reaction MoCp2Cl2* → MoCp2Cl* + Cl* on Mo(110) precovered with 11.4 Si per nm², slab area 1.75 × 10⁻¹⁴ cm² per cell | harmonic transition-state theory on r2SCAN+rVV10//rev-vdW-DF2 (remark: the same calculation in rev-vdW-DF2 missed its lab check on clean surfaces' barriers; may be too fast, as any rise to the separated fragments isn't counted) | log10 of the reactive sticking coefficient at 300 °C: 0.0
dissociation of adsorbed CH<sub>3</sub>OH into adsorbed CH<sub>3</sub>O and H on O-precovered Ru(10-15) (8.9 O atoms per nm²), slab area 1.35 × 10⁻¹⁴ cm² per cell | harmonic transition-state theory on RPBE//rev-vdW-DF2 (remark: the layer rearranges into a higher form than its reference, and a lower one may exist; the search may have missed a lower arrangement of the layer; any barrier to entering the layer is left out) | log10 of the reactive sticking coefficient at 300 °C, neglecting site blocking by the layer: -11.6